Simulation summary

## N-covered Mo(110) at a coverage of 10.7 N atoms/nm², starting from the clean surface, in-plane supercell area: 0.84 nm2
r²SCAN+rVV10 results
remark: a rebuilt layer, which a real surface needn't reach; from a provisional projection
pre-modification mean ICOHP of the Mo-Mo back bonds that survive, at surface Mo that becomes bonded to 1 added N: -2.08 eV
average back-bond ICOHP to Mo after surface modification (unbroken bonds, surface Mo with 1 added N): -1.82 eV